PNF2 in Cmc21 by the Bethe-Salpeter equation for an X-ray absorption spectrum (on r²SCAN's bands) => BSE-calculated cross-section σ at the first peak of the nitrogen K-edge NEXAFS spectrum 3.93 Mb
MgCN2 in R-3m, element: N by the Bethe-Salpeter equation for an X-ray absorption spectrum (on r²SCAN's bands) => BSE-calculated cross-section σ at the first peak of the nitrogen K-edge NEXAFS spectrum 4.52 Mb
CuC2NH5I in C2/c by the Bethe-Salpeter equation for an X-ray absorption spectrum (on r²SCAN's bands) => BSE-calculated cross-section σ at the first peak of the nitrogen K-edge NEXAFS spectrum 4.30 Mb
Th3P2N2 in R-3m by the Bethe-Salpeter equation for an X-ray absorption spectrum (on r²SCAN's bands) => BSE-calculated cross-section σ at the first peak of the nitrogen K-edge NEXAFS spectrum 1.21 Mb
ordered Ga0.5Al0.5N in Pna21 by the Bethe-Salpeter equation for an X-ray absorption spectrum (on r²SCAN's bands) (remark: at one of N's 2 sites) => BSE-calculated cross-section σ at the first peak of the nitrogen K-edge NEXAFS spectrum 3.00 Mb
CdSiN2 in Pna21 by the Bethe-Salpeter equation for an X-ray absorption spectrum (on r²SCAN's bands) (remark: at one of N's 2 sites) => BSE-calculated cross-section σ at the first peak of the nitrogen K-edge NEXAFS spectrum 1.38 Mb
SrP6N12H4 in Cmce, element: N by the Bethe-Salpeter equation for an X-ray absorption spectrum (on r²SCAN's bands) (remark: at one of N's 4 sites) => BSE-calculated cross-section σ at the first peak of the nitrogen K-edge NEXAFS spectrum 2.59 Mb
ScY2N3 in P-3m1 by the Bethe-Salpeter equation for an X-ray absorption spectrum (on r²SCAN's bands) (remark: at one of N's 2 sites) => BSE-calculated cross-section σ at the first peak of the nitrogen K-edge NEXAFS spectrum 1.69 Mb
Ba2ZnN2 in I4/mmm by the Bethe-Salpeter equation for an X-ray absorption spectrum (on r²SCAN's bands) => BSE-calculated cross-section σ at the first peak of the nitrogen K-edge NEXAFS spectrum 1.77 Mb
Cd(NH2)I in Pmma by the Bethe-Salpeter equation for an X-ray absorption spectrum (on r²SCAN's bands) => BSE-calculated cross-section σ at the first peak of the nitrogen K-edge NEXAFS spectrum 2.57 Mb
NOBr in P21/c by the Bethe-Salpeter equation for an X-ray absorption spectrum (on r²SCAN's bands) => BSE-calculated cross-section σ at the first peak of the nitrogen K-edge NEXAFS spectrum 13.85 Mb
Ti2Ba5N6 in P-1 by the Bethe-Salpeter equation for an X-ray absorption spectrum (on r²SCAN's bands) (remark: at one of N's 6 sites) => BSE-calculated cross-section σ at the first peak of the nitrogen K-edge NEXAFS spectrum 1.81 Mb